crystal, symmetry, method, remark, surface energy γ [J m⁻²]
double perovskite LiLa2NbO6 (011), -, r2SCAN, -, 0.89
ordered Mg0.2Hg0.8S (001), I-4m2, r2SCAN+rVV10, -, 0.31
Pt3Ga2Si4 (112), P4/mbm, r2SCAN, -, 1.03
Pr10Ge6O27 (001), P1, r2SCAN, may be polar, 1.45